Calculated properties

formula & space group & system & method & mean initial-state estimate of the Sn 3d5/2 binding energy [eV] & range of the initial-state estimates of Sn 3d5/2 over the sites [eV] \\
\hline
Y2CoSnO6 & P31m & element: Sn & r2SCAN, initial state alone & 485.86 & 0.00 \\